First-principles data

Task: estimate the HSE06-D3(BJ)//r2SCAN+rVV10 with a ωB97M-V cluster correction result for the reaction Si-H* + TaF5 → Si-TaF4* + HF (ligand exchange on a hydrogen-ended surface) on dimerized silicon (100)-(2×1) with one Si–H bond per dimer atom (lateral cell size 1.18 nm²) (remark: not checked against measurements).
Answer: adsorption energy prior to reaction (negative values indicate binding) -0.66 eV, E(separated products) − E(separated reactants) 1.03 eV, reaction energy ΔE from non-interacting reactants to adsorbed products, desorption not included 0.78 eV and energy cost of releasing the product molecule from the surface into the gas phase 0.25 eV

Q: What does r2SCAN+rVV10 give for the reaction CH3(g) + H* → CH4(g) (abstraction by a radical) at a surface N atom on H/InN(000-1) (three out of four top-layer atoms carry H, 1.30 nm² simulation cell) (remark: not checked against measurements)?
A: The adsorption energy prior to reaction, negative for binding is -0.22 eV, the energy of reaction between isolated reactants and isolated products is 0.02 eV, the product-complex energy relative to the separated reactants (products adsorbed, not yet desorbed) is -0.17 eV and the E_des (product) is 0.19 eV.

Q: What does r2SCAN+rVV10 give for the reaction SiH2(g) + H* → SiH3* (insertion in a surface bond) at a surface N atom on H/GaN(000-1) (three out of four top-layer atoms carry H, 1.05 nm² simulation cell) (remark: not checked against measurements; a structure isn't fully relaxed)?
A: The adsorption energy prior to reaction, negative for binding is -2.83 eV and the energy change on going from the separated reactants to the product is -3.25 eV.

Task: estimate the r2SCAN+rVV10 result for the reaction O-H* + GaMe3 → O-GaMe2* + CH4 (first ligand exchange) on hydroxylated bixbyite In2O3(111), with 3.4 bridging OH per nm² (1.78 nm² cell) (remark: not checked against measurements).
Answer: adsorption energy prior to reaction, negative for binding -1.54 eV, energy of reaction between isolated reactants and isolated products -1.56 eV, best-site reaction energy including product desorption, from separated reactants to separated products (best of the sites found) -2.15 eV, product-complex energy relative to the separated reactants (products adsorbed, not yet desorbed) -1.78 eV and E_des (product) 0.22 eV

Q: What does HSE06-D3(BJ)//r2SCAN+rVV10 give for the ligand transfer F* + BCl3 → Cl* + BFCl2, which hands Cl to a top Ba atom (originally bonded to 7 F) on BaF2(111) (A = 1.48 nm² per surface cell) (remark: not checked against measurements)?
A: The pre-reaction adsorption energy, negative for a bound state is -1.78 eV, the E_rxn, isolated reactants to isolated products is -0.99 eV, the final-state energy before desorption, relative to the separated reactants is -1.39 eV and the reaction energy of the product desorption step is 0.40 eV.

Q: What does RPBE//r2SCAN+rVV10 give for the reaction BH3(g) → BH2* + H* (dissociative adsorption; BH2 goes to the Ge atom and H to the Si atom) at the two atoms of one dimer (bare Si and bare Ge) on clean Si0.5Ge0.5(001)-(2×1) surface, pseudomorphically strained to Si (−2.0% strain) (lateral cell area of 2.36 nm²) (remark: not checked against measurements; one random arrangement of the alloy)?
A: The adsorption energy prior to reaction, negative for binding is -1.19 eV.

Q: What does RPBE//r2SCAN+rVV10 give for the reaction ZrCl4 → ZrCl3* + Cl* (dissociative adsorption) on bare β-Si3N4(0001) (lateral cell size 1.50 nm²) (remark: not checked against measurements)?
A: The adsorption energy prior to reaction (negative values indicate binding) is -3.44 eV and the ΔE from the isolated reactants to the product at the lowest-energy site found is -3.70 eV.

Task: estimate the RPBE//r2SCAN+rVV10 result for the reaction O-Ti(C5H5)(NMe2)2* + NH3 → O-Ti(C5H5)(NH2)(NMe2)* + HNMe2 (co-reactant's ligand exchange; following O-H* + TiCp(NMe2)3 → O-Ti(C5H5)(NMe2)2* + HNMe2; the grafted Ti is bonded to one O of the surface) on OH-terminated α-cristobalite SiO2(101) with 4.9 OH nm⁻² as single silanols (lateral cell size 1.63 nm²) (remark: not checked against measurements).
Answer: adsorption energy prior to reaction (negative values indicate binding) -0.34 eV, E(separated products) − E(separated reactants) -0.18 eV, final-state energy with the by-product desorbed, referenced to the isolated reactants (best site found) -0.46 eV, reaction energy ΔE from non-interacting reactants to adsorbed products, desorption not included 0.50 eV and energy cost of releasing the product molecule from the surface into the gas phase -0.68 eV

Q: What does r2SCAN+rVV10 give for the ligand transfer O* + Hacac → O-H* + acac*, which hands acac to a top Sc atom (originally bonded to 5 O) on Sc2O3 (bixbyite), (111) surface, no adsorbates (A = 1.67 nm² per surface cell) (remark: not checked against measurements)?
A: The pre-reaction adsorption energy, negative for a bound state is -1.61 eV, the energy change from the separated reactants to the product is -2.27 eV and the ΔE_rxn from separated reactants to product, lowest-energy surface structure found is -2.51 eV.

Q: What does rev-vdW-DF2//r2SCAN+rVV10 give for the etch step I2(g) → I (on its neighbour I) + I (on the site's own Ge), with the surface's Ge-I parted (the first reaction of I2 near the Ge-Ge back bond of (*Ge)GeI3; once the site has reacted with 2 HI) on Ge(111):H with one H per top Ge (A = 1.25 nm² per surface cell) (remark: not checked against measurements)?
A: The pre-reaction adsorption energy, negative for a bound state is -0.70 eV and the energy change from the separated reactants to the product is -0.68 eV.

Task: estimate the rev-vdW-DF2//r2SCAN+rVV10 result for the ligand transfer F* + Ga(CH3)3 → CH3* + GaF(CH3)2, which hands CH3 to a top Al atom (originally bonded to 6 F) on α-AlF3(01-12) at its sixfold site (1.92 nm² cell) (remark: not checked against measurements).
Answer: pre-reaction adsorption energy, negative for a bound state -1.21 eV, E_rxn, isolated reactants to isolated products 0.65 eV, final-state energy before desorption, relative to the separated reactants -1.38 eV and reaction energy of the product desorption step 2.03 eV

Task: estimate the HSE06-D3(BJ)//r2SCAN+rVV10 result for the reaction O-ZrCl3* + H2O → O-ZrCl2(OH)* + HCl (co-reactant's ligand exchange; following O-H* + ZrCl4 → O-ZrCl3* + HCl; the grafted Zr is bonded to one O and two OH of the surface) on hydroxylated α-phase Al2O3(0001) at 15.3 bridging OH per nm² (lateral cell size 1.37 nm²) (remark: not checked against measurements).
Answer: adsorption energy prior to reaction (negative values indicate binding) -0.74 eV, E(separated products) − E(separated reactants) 0.47 eV, reaction energy ΔE from non-interacting reactants to adsorbed products, desorption not included -0.10 eV and energy cost of releasing the product molecule from the surface into the gas phase 0.57 eV

Task: estimate the r2SCAN+rVV10 result for the reaction SiH4(g) + H* → SiH3* + H2(g) (exchange with a surface group; the molecule's Si atom gives one of its own H atoms to the leaving group, and takes the surface's) at a surface Si atom on H-terminated 4H-SiC(11-20) (lateral cell size 1.07 nm²) (remark: not checked against measurements).
Answer: adsorption energy prior to reaction (negative values indicate binding) -0.19 eV, E(separated products) − E(separated reactants) 0.18 eV, reaction energy ΔE from non-interacting reactants to adsorbed products, desorption not included 0.17 eV and energy cost of releasing the product molecule from the surface into the gas phase 0.00 eV

Q: What does HSE06-D3(BJ)//r2SCAN+rVV10 give for the reaction P(SiH3)3(g) + Cl* → P(SiH3)2* + SiH3Cl(g) (exchange with a surface group; the two bonds swap partners) at a surface Sn atom next to Ge on Ge(001)-2x1:Cl (lateral cell area of 2.56 nm²) (remark: not checked against measurements)?
A: The adsorption energy prior to reaction, negative for binding is -0.78 eV, the energy of reaction between isolated reactants and isolated products is -0.61 eV, the product-complex energy relative to the separated reactants (products adsorbed, not yet desorbed) is -0.78 eV and the E_des (product) is 0.16 eV.

Task: estimate the RPBE//r2SCAN+rVV10 result for the reaction InMe3 → InMe2* + Me* (dissociative adsorption) on bare m-HfO2(-111) (lateral cell size 1.31 nm²) (remark: not checked against measurements).
Answer: adsorption energy prior to reaction (negative values indicate binding) 0.00 eV and relative energy of the product (non-interacting reactants taken as zero) 0.09 eV

Q: What does ωB97M-V//r2SCAN+rVV10 give for the etch step HF(g) → F (on 1 Ti) + H (on 1 O), with the surface's Ti-F formed (HF splitting its H-F bond, starting over Ti and O) on anatase TiO2(001) fluorinated with 4.7 terminal F nm⁻² (A = 1.28 nm² per surface cell) (remark: not checked against measurements)?
A: The pre-reaction adsorption energy, negative for a bound state is -0.32 eV and the energy change from the separated reactants to the product is -0.88 eV.